First-principles data

Q: What does r²SCAN give for SrBiO3 [P21/c]?
A: The strongest infrared line is 249 cm-1, the strongest infrared line's intensity is 630 km/mol, the total infrared intensity is 5089 km/mol and the highest polar longitudinal frequency is 540 cm-1.

Task: estimate the r2SCAN+rVV10 result for Y$_3$SbSe$_6$ [Cmc2$_1$] (remark: has imaginary modes).
Answer: most imaginary phonon frequency -33 cm-1, highest phonon frequency 233 cm-1 and highest longitudinal phonon frequency at gamma 233 cm-1

Task: estimate the r²SCAN result for the O 1s core level of α-Ga$_4$GeO$_8$ [C2/m] (reference: IrO2, in space group 136).
Answer: binding energy from the valence band top 528.81 eV, binding energy shift -1.19 eV, initial state part of the shift -3.13 eV and screening part of the shift 1.94 eV

Q: What does PBEsol give for hexagonal Sc$_3$In [P6$_3$/mmc]?
A: The plasma energy (carriers by spin, majority) is 2.0 eV, the states at Fermi level (carriers by spin, majority) is 0.88 per eV per atom, the electron phonon coupling lambda (carriers by spin, majority) is 0.57, the transport electron phonon coupling (carriers by spin, majority) is 0.58, the plasma energy (carriers by spin, minority) is 1.8 eV and the states at Fermi level (carriers by spin, minority) is 0.34 per eV per atom.